[DFT (PBEsol)] Ru (#194), Cu solute atom at the (0001) surface, (01-19) vicinal slab, no reconstruction, alternating A/B steps, avg. terrace width 10.5 Å, step type: B (close-packed, triangular microfacet), coverage: 1 Cu per 8.1 Å of step, adatom site: terrace hcp: height h above the ideal (unrelaxed) terrace = 1.88 angstrom, d_min(Cu-Ru) = 2.49 angstrom
[DFT (PBEsol)] Mo (#229), Ag solute atom at the (110) surface, unreconstructed vicinal (5 4 -1) surface, steps along [1-11], terrace width 11.5 Å, one Ag per 8.1 Å of step length, Ag substituting for a surface-layer Mo atom in the middle of the terrace: height h above the ideal (unrelaxed) terrace = 0.25 angstrom, d_min(Ag-Mo) = 2.82 angstrom
[DFT (PBEsol)] Cu (#225), F adatom on the (100) surface, (9 -1 1) vicinal slab, no reconstruction, steps ∥ [011], terraces 11.4 Å across, 1 F/7.6 Å of step, mid-terrace adsorption with 4-fold bonding to terrace Cu: height h above the ideal (unrelaxed) terrace = 1.20 angstrom, d_min(F-Cu) = 2.18 angstrom
[DFT (PBEsol)] Pt (Fm-3m), adsorbed atomic S on the (111) surface, unreconstructed, with the A step (close-packed, with a square microfacet), on the vicinal (557) surface with terraces 13.6 Å wide, one S per 8.3 Å of step, with S in the terrace's middle, in an fcc hollow, bonded to 3 Pt of the terrace: height h above the ideal (unrelaxed) terrace = 1.57 angstrom, d_min(S-Pt) = 2.25 angstrom
[DFT (PBEsol)] Ni (Fm-3m), solute Au on the (111) surface, unreconstructed, with the A step (close-packed, with a square microfacet), on the vicinal (557) surface with terraces 12.0 Å wide, one Au per 7.3 Å of step, with Au in place of a top-layer Ni atom in the terrace's middle: height h above the ideal (unrelaxed) terrace = 0.32 angstrom, d_min(Au-Ni) = 2.52 angstrom